DFT results

Within PBEsol on r2SCAN geometries, substitutional Ag on the Rh site in rhodium monosilicide (Pnma) (remark: not checked against measurements) is found to have an Ag impurity formation energy, referenced to bulk Ag and bulk Rh of 2.21 eV. Within DFT (r2SCAN), an O atom (bonded to 2 In, 1 Ga and 1 Zn; to 1 In, 1 Ga and 1 Zn without the defect; 2.75 Å from the defect) at interstitial H (charge -1; as H on metal; nearest metals In at 1.8 Å, In at 2.0 Å, Zn at 2.4 Å, Zn at 2.7 Å and In at 3.2 Å) in amorphous phase of In-Ga-Zn-O with 2:1:2 cation stoichiometry (remark: not checked against measurements; a learned potential made the glass; usually not the lowest form at this charge; without the cell's charged background, about 0.2 eV higher per unit of positive charge; with the core hole its sign may differ) is found to have an initial-state O 1s core-level binding energy shift relative to the O average in the defect-free film of -0.24 eV and an initial-state O 1s core-level binding energy shift relative to the same atom in the defect-free structure of 0.14 eV. Within HSE06 at r2SCAN's lattice, a P antisite on the In site in indium monophosphide (charge 0, C3v symmetry, local vibrational mode: the highest of 6, 2-fold degenerate) is found to have an ω_harm (64-site cell, 1 k-point) of 413 1/cm. Within DFT (PBEsol), diffusion of Co within the plane of the Σ3 (111)/[1-10] symmetric tilt GB of FCC Cu (remark: the same calculation in r2SCAN missed its lab check) is found to have an energy of substitutional Co relative to the lowest-energy Co configuration there of 0.00 eV and a ΔE(Co_Cu–V_Cu) vs. the lowest-energy Co configuration there of 1.28 eV. Within DFT (r2SCAN), the C-O interstitial pair in cobalt metal (Fm-3m) (108-site supercell, 4.31 Å apart, sharing no host neighbours, C beside 6 Co, O beside 6 Co) is found to have a C site moment, m(C) of 0.15 μB and an O site moment, m(O) of 0.18 μB. A Pt atom (bonded to 1 O at 2.00 Å and 9 Pt at 2.61 to 2.99 Å; bonded to the added O; 2.3 Å into the electrode from the electrode's outer plane) at interstitial O (2.9 Å into the electrode from the electrode's outer plane) in a stack of amorphous HfO₂ film between (111)-oriented platinum electrodes was studied in LAK ΔSCF on r2SCAN geometries (remark: atoms' shifts narrowly missed their lab check; one small model of the interface; the stack has a lower, rebuilt form; includes a wider rearrangement of the stack), where its XPS binding-energy shift of Pt 4f from the same atom's defect-free value equals 0.64 eV. A C atom (in C6H19N3OTa; bonded to 3 H and N; one of 6 alike) of the adsorbed product of the step O-Ta(NMe2)4* + H2O → O-Ta(NMe2)3(OH)* + HNMe2 (earlier: Ta(NMe2)5 binds at O-H and loses NMe2 as HNMe2) on hydroxylated (0001) surface of hexagonal La₂O₃ with 10.0 OH groups per nm² (coverage 0.83 per nm²) was studied in HSE06 ΔSCF on r2SCAN+rVV10 geometries (remark: not checked against measurements; one of several forms of this termination; the surface is metastable, as it has a lower form; the product may have lower forms; a little less sure, as it converged slowly), where its ΔEb C 1s relative to C bonded to 3 H and N in PDMAT vapor equals -1.46 eV. the gas-phase ligand exchange TiHCpCl2 + SiH4 → TiH2CpCl + SiH3Cl was studied in ωB97X-D3(BJ), where its S(products) − S(reactants) at 298 K and 1 bar equals 20.9 J/(mol K) and its reaction zero-point energy change ΔE_ZPE equals -2.5 kJ/mol. Within harmonic transition-state theory on r2SCAN+rVV10//rev-vdW-DF2, the reaction Rh(CH2CHCHCH2)(Cp)* + O* → Rh(CH2CHCCH2)(Cp)* + OH* on Rh(111) (remark: the same calculation in rev-vdW-DF2 missed its lab check on barriers; an adsorbate's ring lies on the surface, and has nearly left its metal; the slab's lower magnetic state isn't used) is found to have a lg(kf/s⁻¹) at 200 °C, site-normalised, unit coverages of -4.0, a lg(kf/s⁻¹) at 300 °C, site-normalised, unit coverages of -1.2 and a lg(kf/s⁻¹) at 400 °C, site-normalised, unit coverages of 0.9. N on Si's site with added H near the interface of pseudomorphic Si0.75Ge0.25 on Si(001) (7.9 Å into the Si0.75Ge0.25 from interface 1) was studied in DFT (r2SCAN) (remark: one site in one model; the passivant doesn't stay bonded at the defect; not checked against measurements), where its binding energy of H referenced to interstitial H (8.3 Å into Si₀.₇₅Ge₀.₂₅), Fermi energy at the VBM of Si₀.₇₅Ge₀.₂₅, positive = bound equals 1.62 eV, its binding energy (positive if bound) relative to interstitial H 8.3 Å into the Si₀.₇₅Ge₀.₂₅, Fermi level at mid-gap of Si₀.₇₅Ge₀.₂₅ equals 1.84 eV and its dissociation energy to interstitial H 8.3 Å inside the Si₀.₇₅Ge₀.₂₅, Fermi level at the bottom of the Si₀.₇₅Ge₀.₂₅ conduction band equals 1.34 eV. an N DB with two Si back bonds and one Ga back bond near the Si₃N₄/Al₀.₂₅Ga₀.₇₅N interfaces on the polar faces (1.4 Å into the amorphous Si3N4 from interface 1, the metal face, (0001), of Al0.25Ga0.75N against Si3N4) was studied in HISS (remark: one site in one model; the carrier is trapped on other atoms nearby; the same calculation in HSE06 missed its lab check), where its ε(0/-1) − E_VBM, Al₀.₂₅Ga₀.₇₅N equals 1.83 eV. Zn_5 cluster on TiN(111) with F at 100% of the next-layer N sites (lowest heaped or upright form) was studied in r2SCAN+rVV10 (remark: an idealized termination), where its closest Zn···Zn contact within the cluster equals 2.56 angstrom, its shortest adsorbate–F(surface) distance equals 3.26 angstrom, its cluster charge by Bader (QTAIM) partitioning equals 0.12 e, its total Hirshfeld spin moment of the cluster equals 0.0 μB and its adhesion energy relative to the free cluster frozen in its supported geometry (positive = bound) equals 0.51 eV.